Crystal; Case; Functional; Remark; Result
amorphous Ga-Zn oxide (Ga:Zn = 1:1); O atom (bonded to 1 Ga and 2 Zn at 1.83 to 1.97 Å), defect-free, quenched sample 2; r2SCAN; "such values missed their lab check; a learned potential made the glass"; "oxygen-17 quadrupolar coupling C_Q 4.43 MHz; quadrupole asymmetry parameter η 0.85"
amorphous In-Ga-Zn oxide (In:Ga:Zn = 3:1:2); "O atom (neighbours Ga at 1.82 Å (which has 4 O), Zn at 1.93 Å (4 O), Zn at 1.97 Å (4 O); 3.84 Å from the defect) at an O vacancy holding one H (charge -1; as H on metal; the missing O was bonded to 2 In and 1 Ga; nearest metals Ga at 1.8 Å, In at 2.2 Å, In at 2.4 Å, Ga at 3.4 Å and Zn at 3.5 Å)"; HSE06 on r2SCAN geometries; "such values missed their lab check; a learned potential made the glass; it may ionize in a larger cell; metals trap two of the electrons, and in HSE06 such forms are almost never as stable as charge +1"; "oxygen-17 quadrupolar coupling C_Q 5.27 MHz; quadrupole asymmetry parameter η 0.58"
amorphous In-Ga-Zn oxide (In:Ga:Zn = 2:1:2); "O atom (bonded to 1 Ga and 3 Zn; 3.00 Å from the defect) at an O vacancy holding two H (charge +2; as one H on metal and a hydroxyl; the missing O was bonded to 1 In, 1 Ga and 2 Zn; nearest metals Zn at 1.8 Å, Zn at 2.0 Å, Ga at 2.2 Å, In at 2.9 Å and Zn at 3.3 Å)"; r2SCAN; "such values missed their lab check; a learned potential made the glass"; "oxygen-17 quadrupolar coupling C_Q 2.54 MHz; quadrupole asymmetry parameter η 0.82"
amorphous InGaZnO4 (cooled at 270 K/ps); "O atom (bonded to 2 In and 2 Zn; 2.64 Å from the defect) at interstitial H (charge +1; as a hydroxyl; nearest metals Ga at 2.4 Å, Zn at 2.5 Å, Zn at 2.6 Å, In at 2.9 Å and Zn at 2.9 Å)"; LAK on r2SCAN geometries; "such values missed their lab check; a learned potential made the glass; includes a lasting rearrangement of the glass"; oxygen-17 quadrupolar coupling C_Q 1.95 MHz
amorphous InGaO_x (In/Ga = 3/1); "O atom (bonded to 2 In and 1 Ga; 4.00 Å from the defect) at interstitial H (charge +1; as a hydroxyl; nearest metals In at 2.6 Å, In at 2.6 Å, Ga at 2.8 Å, In at 2.8 Å and In at 3.2 Å)"; HSE06 on r2SCAN geometries; "such values missed their lab check; a learned potential made the glass; includes a lasting rearrangement of the glass"; oxygen-17 quadrupolar coupling C_Q 4.33 MHz
amorphous InZnO_x (In/Zn = 1/1); O atom (bonded to 3 In and 1 Zn at 1.98 to 2.33 Å), defect-free quenched configuration #2; HSE06 on r2SCAN geometries; "such values missed their lab check; a learned potential made the glass"; oxygen-17 quadrupolar coupling C_Q -2.74 MHz
In-Ga-Zn oxide (amorphous, 4:2:3 metal atomic ratio); "O atom (bonded to 1 In, 1 Ga and 1 Zn; 2.51 Å from the defect) at an O vacancy (charge +2; the missing O was bonded to 2 In, 1 Ga and 1 Zn; nearest metals Zn at 1.8 Å, Ga at 2.5 Å, In at 2.6 Å, In at 2.7 Å and Zn at 3.5 Å)"; LAK on r2SCAN geometries; "such values missed their lab check; a learned potential made the glass; the structure isn't a minimum in HSE06"; oxygen-17 quadrupolar coupling C_Q 4.14 MHz
amorphous In-Ga-Zn oxide (In:Ga:Zn = 1:1:4); "O atom (bonded to 1 In and 3 Zn; 3.44 Å from the defect) at interstitial H (charge +1; as a hydroxyl; nearest metals Ga at 2.5 Å, Zn at 2.5 Å, Zn at 2.5 Å, Zn at 2.6 Å and Zn at 2.9 Å)"; r2SCAN; "such values missed their lab check; a learned potential made the glass"; "oxygen-17 quadrupolar coupling C_Q -1.98 MHz; quadrupole asymmetry parameter η 0.77"
In-Ga-Zn oxide (amorphous, 5:1:3 metal atomic ratio); O atom (bonded to 3 In at 2.11 to 2.19 Å), defect-free quenched configuration #3; HSE06 on r2SCAN geometries; "such values missed their lab check; a learned potential made the glass; the sign means little, as η is near 1"; oxygen-17 quadrupolar coupling C_Q -3.38 MHz
In-Ga-Zn oxide (amorphous, 2:1:3 metal atomic ratio); "O atom (bonded to 3 In; to 3 In and 1 Zn without the defect; 2.76 Å from the defect) at an O vacancy holding two H (charge 0; as two H on metals; the missing O was bonded to 1 In and 2 Zn; nearest metals Zn at 2.2 Å, In at 2.2 Å, Zn at 2.4 Å, In at 2.9 Å and Zn at 3.2 Å)"; LAK on r2SCAN geometries; "such values missed their lab check; a learned potential made the glass"; oxygen-17 quadrupolar coupling C_Q 5.00 MHz
In-Ga-Zn oxide (amorphous, 2:2:1 metal atomic ratio); O atom (bonded to 2 Ga and 2 Zn at 1.87 to 2.12 Å), defect-free quenched configuration #7; HSE06 on r2SCAN geometries; "such values missed their lab check; a learned potential made the glass; the sign means little, as η is near 1"; oxygen-17 quadrupolar coupling C_Q -3.28 MHz
amorphous InZnO_x (In/Zn = 2/1); "O atom (bonded to 3 In and 1 Zn; 3.56 Å from the defect) at interstitial H (charge -1; as a hydroxyl; nearest metals In at 2.6 Å, Zn at 2.7 Å, In at 2.7 Å, In at 2.7 Å and Zn at 2.8 Å)"; r2SCAN; "such values missed their lab check; a learned potential made the glass; it may ionize in a larger cell; metals trap two of the electrons, and in HSE06 such forms are almost never as stable as charge +1"; "oxygen-17 quadrupolar coupling C_Q -1.78 MHz; quadrupole asymmetry parameter η 0.59"
amorphous InGaO_x (In/Ga = 1/2); "O atom (bonded to 1 In and 2 Ga; 2.75 Å from the defect) at an O vacancy (charge 0; the missing O was bonded to 2 In and 2 Ga; nearest metals Ga at 1.5 Å, In at 1.9 Å, In at 2.3 Å, Ga at 2.5 Å and Ga at 3.4 Å)"; r2SCAN; "such values missed their lab check; a learned potential made the glass"; "oxygen-17 quadrupolar coupling C_Q 5.65 MHz; quadrupole asymmetry parameter η 0.23"
amorphous Ga2O3; "O atom (bonded to 3 Ga; 3.83 Å from the defect) at interstitial H (charge -1; as a hydroxyl; nearest metals Ga at 2.5 Å, Ga at 2.6 Å, Ga at 2.6 Å, Ga at 2.7 Å and Ga at 3.0 Å)"; r2SCAN; "such values missed their lab check; a learned potential made the glass; metals trap two of the electrons, and in HSE06 such forms are almost never as stable as charge +1"; "oxygen-17 quadrupolar coupling C_Q 5.48 MHz; quadrupole asymmetry parameter η 0.08"
amorphous In-Ga oxide (In:Ga = 1:1); O atom (bonded to 2 In and 2 Ga at 1.94 to 2.23 Å), defect-free, quenched sample 3; r2SCAN; "such values missed their lab check; a learned potential made the glass"; "oxygen-17 quadrupolar coupling C_Q 2.35 MHz; quadrupole asymmetry parameter η 0.67"
amorphous In2O3; O atom (bonded to 3 In at 2.07 to 2.19 Å), defect-free quenched configuration #4; r2SCAN with semicore states; "such values missed their lab check; a learned potential made the glass"; oxygen-17 quadrupolar coupling C_Q 6.00 MHz
In-Ga-Zn oxide (amorphous, 2:1:1 metal atomic ratio); "O atom (bonded to 2 In and 1 Ga; 2.38 Å from the defect) at an O vacancy (charge +2; the missing O was bonded to 3 In and 1 Zn; nearest metals Zn at 2.1 Å, In at 2.2 Å, In at 2.8 Å, In at 2.9 Å and Ga at 3.1 Å)"; r2SCAN; "such values missed their lab check; a learned potential made the glass; includes a lasting rearrangement of the glass"; "oxygen-17 quadrupolar coupling C_Q 5.07 MHz; quadrupole asymmetry parameter η 0.61"
In-Ga-Zn oxide (amorphous, 3:1:1 metal atomic ratio); "O atom (bonded to 3 In and 1 Ga; 2.86 Å from the defect) at an O vacancy holding one H (charge +1; as H on metal; the missing O was bonded to 2 In and 1 Ga; nearest metals Ga at 1.6 Å, In at 2.2 Å, In at 2.6 Å, In at 3.2 Å and In at 3.6 Å)"; LAK on r2SCAN geometries; "such values missed their lab check; a learned potential made the glass"; oxygen-17 quadrupolar coupling C_Q -1.79 MHz
amorphous In-Zn oxide (In:Zn = 1:3); "O atom (bonded to 4 Zn; 3.83 Å from the defect) at an O vacancy (charge 0; the missing O was bonded to 1 In and 3 Zn; nearest metals In at 1.7 Å, Zn at 1.8 Å, Zn at 1.9 Å, Zn at 2.3 Å and Zn at 3.4 Å)"; HSE06 on r2SCAN geometries; "such values missed their lab check; a learned potential made the glass"; oxygen-17 quadrupolar coupling C_Q 3.54 MHz
amorphous InGaO_x (In/Ga = 2/1); O atom (bonded to 3 In and 1 Ga at 2.09 to 2.32 Å), defect-free quenched configuration #2; HSE06 on r2SCAN geometries; "such values missed their lab check; a learned potential made the glass"; oxygen-17 quadrupolar coupling C_Q 1.47 MHz